amorphous SiO2 with 4.1 OH per nm², band of the wag of CH2 bonded to C and N (mixed with the umbrella of CH3 bonded to C; 2 modes per cell) at the reacting site before the step (O)2Hf(NEtMe)2* + H2O → (O)2Hf(NEtMe)(OH)* + HNEtMe (earlier: Hf(NEtMe)4 binds at O-H and loses NEtMe as HNEtMe, then the grafted group loses NEtMe as HNEtMe to another O-H), 1.5 nm² cell; r²SCAN+rVV10 (remark: not checked against measurements; one small patch, and a learned potential made the glass); per-cell infrared absorption intensity for light polarized normal to the surface 0.3 km/mol
2×1-reconstructed (100) face of silicon with one hydrogen atom chemisorbed on every dimer atom, band of the bend of CH bonded to two C and Ru (mixed with the skeletal bend at CH bonded to two C and Ru; the 6th highest in wavenumber of 6 such; 5 modes per cell) at the reacting site after the step Si-H* + RuCp2 → Si-Ru(C5H5)* + CpH, computational cell 1.2 nm² in area; r²SCAN+rVV10 (remark: not checked against measurements; the product may have lower forms); per-cell infrared absorption intensity for light polarized normal to the surface 15 km/mol
amorphous Si3N4 with surface NH2 (4.3 nm⁻²) and NH (4.3 nm⁻²), band of the Si-N stretch of NH2 bonded to Hf and Si (one mode per cell) at the reacting site after the step N-H* + HfCl4 → N-HfCl3* + HCl, computational cell 1.2 nm² in area; GGA-PBEsol (remark: not checked against measurements; one small patch, and a learned potential made the glass; the product may have lower forms; rough, from few k-points); sum of the two in-plane components of the infrared intensity per cell 23 km/mol